According to optB88-vdW//rev-vdW-DF2, MoO2I on the (110) surface of molybdenum precovered with 6.2 oxygen atoms per nm² (lateral cell area: 1.12 nm²) (remark: the same calculation in rev-vdW-DF2 missed its lab check on clean surfaces; the layer rearranges into a higher form than its reference, and a lower one may exist) has a binding energy to the surface (negative if bound) of -4.56 eV.

According to RPBE//r²SCAN+rVV10, the etch step (*Si)(*SiH)2SiH + HBr(g) → (*Si)(*SiH)2SiBr + H2(g) (HBr replacing H) on Si(110) with a single hydrogen atom chemisorbed on each first-layer silicon atom (1.25 nm² slab model) (remark: r2SCAN+rVV10 missed its lab check on barriers; includes a rearrangement after desorption) has a max(E_later − E_earlier) over all pairs of states on the reaction pathway, desorption included of 1.38 eV.

According to scalar-relativistic r²SCAN, an isolated neutral Kr–Sb atom pair (energetically most favorable electronic state identified) has a gap from the lowest to the next electron configuration found with the atoms 0.3 Å apart of 0.52 eV, a gap from the lowest to the next electron configuration found with the atoms 0.35 Å apart of 0.31 eV, a gap from the lowest to the next electron configuration found with the atoms 0.4 Å apart of 0.04 eV, a gap from the lowest to the next electron configuration found with the atoms 0.45 Å apart of 0.53 eV, a gap from the lowest to the next electron configuration found with the atoms 0.5 Å apart of 0.02 eV and a gap from the lowest to the next electron configuration found with the atoms 0.6 Å apart of 0.17 eV.

According to a collision-limit estimate on ωB97M(2)//PBE0-D3(BJ), the gas-phase reaction GeMe3(vinyl) → GeMe3 + vinyl (remark: not checked against measurements) has a maximum possible log10 k∞ at 200 °C, k∞ in s⁻¹ of -22.5, a maximum possible log10 k∞ at 300 °C, k∞ in s⁻¹ of -15.2 and a maximum possible log10 k∞ at 400 °C, k∞ in s⁻¹ of -10.2.

According to r²SCAN with semicore states, an O atom (bonded to 4 Zn at 1.88 to 2.06 Å) in a-InGaZnO4 (low density, 4.75 g/cc) (undefected host, quenched structure no. 1) (remark: such values missed their lab check; a learned potential made the glass) has a ¹⁷O C_Q of -2.22 MHz.

According to ωB97M-V//ωB97X-D3(BJ), removal of one neutral iodine atom from CFI2⁺ in vacuum to leave CFI⁺ (remark: not checked against measurements) has an energy of dissociation at 0 K of 3.01 eV.

According to LDA on r²SCAN+rVV10 geometries, a free-standing (110) film of 16 cation layers cut from zinc blende (F-43m) GaN (4.5 x 4.5 x 4.5 Å reference cell for hkl, uncovered surfaces) (remark: not checked against measurements) has a specific surface energy (mean of both faces) of 2.12 J m⁻², an energy relative to bulk wurtzite (P63mc) of 248.2 meV per cation, an energy of the crystal that it was cut from relative to the bulk wurtzite (P63mc) phase of 11.4 meV per cation and a magnitude of the vacuum-level step across the film of 0.00 eV.

At the HSE06 on r²SCAN+rVV10 geometries level, polar orthorhombic (Pca21) ZrO2 with Si on 6.25% of the cation sites ((001) film at -2% biaxial strain, one quasi-random Zr30Si2O64 cell, lowest unconstrained path found for polarization reversal in 32 formula units) shows a theoretical bandgap (at the transition state) of 5.38 eV.

According to HSE, O on N's site next to a vacancy of N in Si2N2O (space group Cmc21) (charge +1, spin 1/2, about C1 symmetry, nucleus: O with 2 Si at 1.61 to 1.64 Å, 1.61 Å from the atom with the most spin) (remark: this charge is never the stable one) has an oxygen-17 hyperfine interaction tensor eigenvalue closest to zero of -26.1 MHz, a principal component of A(¹⁷O) with the second-largest magnitude of -27.0 MHz, a ¹⁷O A-tensor eigenvalue of largest magnitude of -61.0 MHz and a core spin-polarisation contribution to A_iso(¹⁷O) of 8.76 MHz.

At the r²SCAN+rVV10 level, BCl3 adsorbed at the fluorinated (-111) face of monoclinic HfO2, 18.3 F per square nanometre (adsorbed without dissociation, 0.76/nm²) (remark: the surface is metastable, as it has a lower form) shows a shortest nonbonded distance from Cl of the adsorbed species to Hf of the substrate surface of 3.63 Å and a largest change in B-Cl bond length on adsorption of 0.022 Å.

At the rev-vdW-DF2 level, the sublimation 1/2 Y2(C2H12B2N)6(s) → YB6C6H36N3(g) (C2H12B2N has SMILES [BH3-][N+]([BH3-])(C)C) (molecular crystal, space group Pna21, 4 formula units per primitive cell) (remark: this method missed its lab check on differences between like compounds; this functional's sublimation energies depend on the pseudopotentials) shows a static energy of sublimation ΔE_sub, phonons and molecular vibrations excluded of 205.3 kJ mol⁻¹ and a ΔH_sub(298 K) estimated as ΔE_static − 2RT of 200.3 kJ mol⁻¹.

According to harmonic transition-state theory on RPBE//rev-vdW-DF2, the reaction Ta((CH3)3CN)(N(CH3)2)* → Ta(N(CH3)2)* + (CH3)3CN* on Al-terminated Al3Ta(110) has a base-10 logarithm of the forward reaction rate constant in s⁻¹ at 200 °C of -5.0, a base-10 logarithm of the forward reaction rate constant in s⁻¹ at 300 °C of -1.9, a base-10 logarithm of the forward reaction rate constant in s⁻¹ at 400 °C of 0.4 and a log10 of the backward rate constant in site⁻¹ s⁻¹ at 300 °C and unit coverages of 5.1.